Formula	Case	Functional	Remark	Thermochemical threshold at 0 K [eV]
gas-phase dissociative electron attachment e⁻ + MoCl4(OtBu) → MoCl3(OtBu)⁻ + Cl	-	PBE0-D3(BJ)//ωB97X-D3(BJ)	not checked against measurements	0.25
gas-phase dissociative ionization e⁻ + InMe(nBu) → In(nBu)⁺ + CH3 + 2 e⁻	-	B2GP-PLYP-D3(BJ)//ωB97X-D3(BJ)	not checked against measurements	7.82
formation of the PtO⁺/F⁻ ion pair in electron collisions with free PtOF molecules	-	ωB97M-V//ωB97X-D3(BJ)	not checked against measurements; a ground state's spin is unsure	10.33
gas-phase DEA reaction e⁻ + SrS → Sr + S⁻	-	ωB97M-V//ωB97X-D3(BJ)	not checked against measurements	1.24
dissociation of gas-phase InH3(OH2) on electron capture into neutral H and a loose fragment complex of overall formula InH2(OH2)⁻	-	ωB97M-V//ωB97X-D3(BJ)	not checked against measurements	1.63
gas-phase reaction e + Fe(CO) → Fe⁺ + CO + 2e	-	r2SCAN-D4//ωB97X-D3(BJ)	not checked against measurements; a ground state's spin is unsure; the neutral has a lower form	8.90
the gas-phase dissociative ionization e⁻ + VOBr3 → VOBr2 + Br⁺ + 2 e⁻	-	r2SCAN-D4//ωB97X-D3(BJ)	not checked against measurements	14.89
formation of the IrI⁺/I⁻ ion pair in electron collisions with free IrI2 molecules	-	PBE0-D3(BJ)//ωB97X-D3(BJ)	not checked against measurements	8.43
gas-phase DEA reaction IrO4 + e⁻ → IrO3⁻ + O	-	PBE0-D3(BJ)//ωB97X-D3(BJ)	not checked against measurements	-0.88
the gas-phase ion-pair formation e⁻ + Hf(OH)4 → Hf(OH)3⁺ + OH⁻ + e⁻	-	B2GP-PLYP-D3(BJ)//ωB97X-D3(BJ)	not checked against measurements	10.34
gas-phase EI fragmentation pathway InH(NH2)2 + e⁻ → [InH(NH2)]⁺ + NH2 + 2e⁻	-	r2SCAN-D4//ωB97X-D3(BJ)	not checked against measurements; a structure keeps a stray imaginary mode	9.66
dissociative electron attachment to gas-phase IrH(PF3)3 forming PF3⁻ and IrH(PF3)2	-	PBE0-D3(BJ)//ωB97X-D3(BJ)	not checked against measurements	2.47
electron-impact dissociative attachment of C2H3 gas forming CH2C and H⁻	parent molecule: vinyl radical	r2SCAN-D4//ωB97X-D3(BJ)	not checked against measurements	2.97
Pt(CO)3⁻ formation through loss of neutral NH3 in DEA to gaseous Pt(CO)3(NH3)	-	PBE0-D3(BJ)//ωB97X-D3(BJ)	not checked against measurements	-1.18
gas-phase dissociative ionization e⁻ + AlMeBr → AlMe + Br⁺ + 2 e⁻	-	PBE0-D3(BJ)//ωB97X-D3(BJ)	not checked against measurements	14.84
gas-phase dissociative ionization e⁻ + GaMe(hfac) → GaMe⁺ + hfac + 2 e⁻	hfac: hexafluoroacetylacetonato	r2SCAN-D4//ωB97X-D3(BJ)	not checked against measurements	11.23